Calculated properties

alpha-Al2O3 (R-3c), Ca on Al's site next to Ge on Al's site, charge -1, spin 1/2, about C3 symmetry, nucleus: Ca with 6 O at 2.07 to 2.29 Å, part of the defect, 2.88 Å from the atom with the most spin; DD-PBE0 on HSE06 geometries (remark: this charge is never the stable one; the isotropic part lacks core polarization); isotropic ⁴³Ca hyperfine coupling a: 0.73 MHz; anisotropic ⁴³Ca hyperfine constant b (A∥ = a + 2b): -0.11 MHz
amorphous InGaZnO_x (In/Ga/Zn molar ratio 2/3/1), O atom (bonded to 1 In and 2 Ga; 2.16 Å from the defect) at interstitial H (charge -1; as a hydroxyl; nearest metals Ga at 2.6 Å, Ga at 2.6 Å, Ga at 2.8 Å, Ga at 3.4 Å and Zn at 3.4 Å); r²SCAN (remark: not checked against measurements; a learned potential made the glass; it may ionize in a larger cell; metals trap two of the electrons, and in HSE06 such forms are almost never as stable as charge +1; without the cell's charged background, about 0.2 eV higher per unit of positive charge; with the core hole its sign may differ); O 1s binding energy shift in the initial-state approximation, relative to the O mean in the pristine film: -0.10 eV; O 1s binding energy shift without final-state effects, relative to the same atom in the absence of the defect: -0.32 eV
gaseous AlO(OH), name: hydroxooxoaluminium; binary-encounter-Bethe (BEB) theory on G0W0 levels//ωB97X-D3(BJ) (remark: this method missed its lab check); maximum total electron ionization cross section σ_max: 6.89 Å²
niobium mononitride (P-6m2), interstitial Pt diffusion; r²SCAN (remark: not checked against measurements); migration energy in the (001) plane: 2.48 eV; activation energy for migration in three dimensions: 3.08 eV; solution energy at the highest saddle point, relative to bulk Pt: 13.88 eV; true interstitial energy above the ground-state configuration on a host lattice site: 0.59 eV; migration barrier for purely interstitial diffusion, without occupying a host lattice site: 2.49 eV